{"compound": "SrRh2(P2O7)2", "space_group": "P-1", "system": "at 600 K", "method": "r²SCAN", "lattice contribution to the thermal conductivity parallel to a [W/m-K]": 1.9, "lattice thermal conductivity along the b axis [W/m-K]": 2.1, "c-axis lattice thermal conductivity [W/m-K]": 1.7}
{"compound": "La₂MgPdO₆", "space_group": "P2₁/c", "system": "at 300 K", "method": "r²SCAN", "lattice contribution to the thermal conductivity parallel to a [W/m-K]": 5.0, "lattice thermal conductivity along the b axis [W/m-K]": 4.1, "c-axis lattice thermal conductivity [W/m-K]": 5.0}
{"compound": "La₂O₂Se", "space_group": "P6₃/mmc", "system": "at 300 K", "method": "r²SCAN", "lattice contribution to the thermal conductivity parallel to a [W/m-K]": 9.9, "lattice thermal conductivity along the b axis [W/m-K]": 9.9, "c-axis lattice thermal conductivity [W/m-K]": 6.6}
{"compound": "Sc5SeS4", "space_group": "R-3m", "method": "r²SCAN", "bulk resistivity at room temperature [μΩ-cm]": 51.0}
{"compound": "tetragonal NaBH₄", "space_group": "P4₂/nmc", "system": "electrons in the conduction band", "method": "HSE06 + SOC", "S (900 K, doping 1e+18 cm⁻³) [uV/K]": -700, "S (900 K, doping 1e+19 cm⁻³) [uV/K]": -503, "S (900 K, doping 1e+20 cm⁻³) [uV/K]": -312, "S (900 K, doping 1e+21 cm⁻³) [uV/K]": -151}
{"compound": "Na₂P₂S₆", "space_group": "P2₁/m", "method": "r²SCAN", "lattice vibrational free energy at 50 K [meV atom⁻¹]": 45, "lattice vibrational free energy at 100 K [meV atom⁻¹]": 41, "lattice vibrational free energy at 200 K [meV atom⁻¹]": 23, "lattice vibrational free energy at 298 K [meV atom⁻¹]": -5, "lattice vibrational free energy at 600 K [meV atom⁻¹]": -128, "lattice vibrational free energy at 1000 K [meV atom⁻¹]": -349}
{"compound": "rocksalt SrS", "space_group": "Fm-3m", "system": "at 300 K", "method": "r²SCAN+rVV10", "median free path of the heat carriers [nm]": 60, "median speed of heat-carrying phonons [km/s]": 2.7, "τ_median of heat-conducting phonons [ps]": 22}
{"compound": "SnO₂", "space_group": "Pbcn", "system": "at 300 K", "method": "r²SCAN", "intragranular κ_lat along the a axis (grain size 100 nm) [W/m-K]": 9.3, "single-grain lattice thermal conductivity κl (b axis, 100 nm grain) [W/m-K]": 12, "lattice thermal conductivity κL of an individual 100 nm crystallite along the c axis [W/m-K]": 8.8}
{"compound": "Zn₂AlO₂N", "space_group": "Cmc2₁", "method": "r²SCAN", "powder SHG coefficient [pm/V]": 2.45, "largest second-harmonic generation d coefficient for all-parallel polarisations [pm/V]": 5.72, "Miller's delta [pm/V]": 0.080}
{"compound": "BaAg₂O₄", "space_group": "I4₁/a", "method": "r²SCAN", "static dielectric constant": 11.3}
{"compound": "Ga8As7P", "space_group": "F-43m", "system": "holes", "method": "r²SCAN + SOC", "maximum PF/τ at 300 K with a Seebeck coefficient of at least 100 μV/K in magnitude [×10¹⁰ W/(m K² s)]": 6.4, "maximum PF/τ at 600 K with a Seebeck coefficient of at least 100 μV/K in magnitude [×10¹⁰ W/(m K² s)]": 30}
{"compound": "Sr₂Ca₆Ir", "space_group": "Fm-3m", "method": "r²SCAN", "Tc using a Morel–Anderson pseudopotential μ* of 0.10 [K]": 0.00, "Tc using a Morel–Anderson pseudopotential μ* of 0.16 [K]": 0.00}
{"compound": "YPdSn", "space_group": "P-62m", "method": "r²SCAN", "energy below which phonons contribute half of the electrical resistivity at 77 K [meV]": 11}
{"compound": "HfSnSi₂O₇", "space_group": "C2", "method": "r²SCAN", "high-frequency relative permittivity": 3.82, "lattice contribution to the permittivity ε_latt": 27.4, "index of refraction": 1.95, "linear birefringence": 0.114, "reflectance R (hν < Eg)": 0.104, "electronic polarisability [Å³ per formula unit]": 16.1}
{"compound": "SrMg₂WN₄", "space_group": "Pmn2₁", "method": "r²SCAN", "static dielectric constant": 9.9}
{"compound": "AgGaSiSe₄", "space_group": "I-4", "method": "r²SCAN+rVV10", "lattice vibrational free energy at 50 K [meV atom⁻¹]": 31, "lattice vibrational free energy at 100 K [meV atom⁻¹]": 26, "lattice vibrational free energy at 200 K [meV atom⁻¹]": 4, "lattice vibrational free energy at 298 K [meV atom⁻¹]": -28, "lattice vibrational free energy at 600 K [meV atom⁻¹]": -170, "lattice vibrational free energy at 1000 K [meV atom⁻¹]": -417}
{"compound": "TlP5", "space_group": "Pmc21", "method": "r²SCAN", "lattice vibrational free energy at 50 K [meV atom⁻¹]": 44, "lattice vibrational free energy at 100 K [meV atom⁻¹]": 39, "lattice vibrational free energy at 200 K [meV atom⁻¹]": 21, "lattice vibrational free energy at 298 K [meV atom⁻¹]": -7, "lattice vibrational free energy at 600 K [meV atom⁻¹]": -132, "lattice vibrational free energy at 1000 K [meV atom⁻¹]": -355}
{"compound": "chalcopyrite AgAlS2", "space_group": "I-42d", "system": "electrons", "method": "PBEsol on HSE06 bands", "total DOS mass md* at T = 300 K [m0]": 0.24, "effective density of states N_eff at 300 K [×10¹⁹ per cm³]": 0.30, "calculated Seebeck coefficient S at 300 K and 1 × 10¹⁸ cm⁻³ [uV/K]": -270, "modeled maximum power factor at 300 K [μW/(cm K²)]": 5.0, "high-frequency relative permittivity": 5.10, "static dielectric constant ε0": 7.6}
{"compound": "NiAu₂F₈", "space_group": "P2₁/c", "method": "r²SCAN+U", "Ni-projected ⟨ωph⟩ [1/cm]": 223, "Au-projected ⟨ωph⟩ [1/cm]": 148, "F-projected ⟨ωph⟩ [1/cm]": 325}
{"compound": "Ti₆Si₂B", "space_group": "P-62m", "method": "r²SCAN", "Ti-projected ⟨ωph⟩ [1/cm]": 246, "Si-projected ⟨ωph⟩ [1/cm]": 311, "B-projected ⟨ωph⟩ [1/cm]": 484}
{"compound": "BaY₂F₈", "space_group": "P4/mmm", "method": "r²SCAN", "remark": "without LO-TO splitting", "highest phonon wavenumber at q = 0 (without LO–TO splitting) [1/cm]": 460}
{"compound": "Nb₂FePdSn₂", "space_group": "I-42d", "system": "electrons in the conduction band", "method": "HSE06 + SOC", "maximum S²σ/τ at 300 K [×10¹⁰ W/(m K² s)]": 7.8, "maximum S²σ/τ at 600 K [×10¹⁰ W/(m K² s)]": 24, "maximum S²σ/τ at 900 K [×10¹⁰ W/(m K² s)]": 44}
{"compound": "Hf₂FePdSb₂", "space_group": "I-42d", "system": "electrons in the conduction band", "method": "r²SCAN + SOC", "remark": "The undoped crystal's own electrons and holes change the coefficient by 10 μV/K or more up to 10¹⁹ per cm³ at 900 K, and the second set's often at heavier doping and lower temperature too. Those values hang on the gap, and on giving electrons and holes the same relaxation time. HSE06 gives these bands a gap of 1.20 eV", "S (900 K, doping 1e+18 cm⁻³) [uV/K]": -307, "S (900 K, doping 1e+19 cm⁻³) [uV/K]": -512, "S (900 K, doping 1e+20 cm⁻³) [uV/K]": -342, "S (900 K, doping 1e+21 cm⁻³) [uV/K]": -172}
{"compound": "Ag₂In₂TeS₃", "space_group": "C2", "system": "S 2p3/2 core level", "method": "HSE06", "core-electron binding energy (CEBE) measured from the VB top [eV]": 160.77}
{"compound": "PbSO3", "space_group": "P21/m", "method": "r²SCAN", "shortest S–O bond length [Å]": 1.53, "shortest Pb–O bond length [Å]": 2.57}
{"compound": "SrCuF6", "space_group": "R-3m", "method": "r²SCAN", "remark": "has imaginary modes; may be too low, without LO-TO splitting", "ω_max [1/cm]": 598}
{"compound": "defect chalcopyrite ZnGa₂Te₄", "system": "electrons in the conduction band", "method": "HSE06 + SOC", "S (600 K, doping 1e+18 cm⁻³) [uV/K]": -561, "S (600 K, doping 1e+19 cm⁻³) [uV/K]": -367, "S (600 K, doping 1e+20 cm⁻³) [uV/K]": -196, "S (600 K, doping 1e+21 cm⁻³) [uV/K]": -79}
{"compound": "Ba2HgS3", "space_group": "Pnma", "method": "r²SCAN+rVV10", "Ba-projected ⟨ωph⟩ [1/cm]": 87, "Hg-projected ⟨ωph⟩ [1/cm]": 67, "S-projected ⟨ωph⟩ [1/cm]": 197}
{"compound": "Ca₂TeF₂", "space_group": "I4/mmm", "system": "at 600 K", "method": "r²SCAN", "lattice contribution to the thermal conductivity parallel to a [W/m-K]": 2.1, "lattice thermal conductivity along the b axis [W/m-K]": 2.1, "c-axis lattice thermal conductivity [W/m-K]": 1.5}
{"compound": "orthopyroxene MgGeO₃", "method": "r²SCAN", "frequency of the most intense IR-active phonon [1/cm]": 756, "intensity of the strongest IR band [km/mol]": 413, "sum of IR intensities [km/mol]": 2892, "largest ωLO among the polar modes [1/cm]": 921}
{"compound": "BaIrP", "space_group": "P2₁3", "method": "r²SCAN", "Eliashberg coupling constant λ": 0.30, "relative contribution of the three lowest phonon branches to λ [%]": 13, "critical temperature for superconductivity [K]": 0.00, "anisotropic Tc [K]": 0.00, "electronic specific heat coefficient γ including electron-phonon enhancement [mJ/(K² mol of formula units)]": 2.5, "density of states at the Fermi level for both spins [per eV per atom]": 0.28}
{"compound": "CsI3", "space_group": "Pnma", "method": "r²SCAN+rVV10", "mean onsite force constant of the cesium atoms [N/m]": 25, "mean onsite force constant of the iodine atoms [N/m]": 45}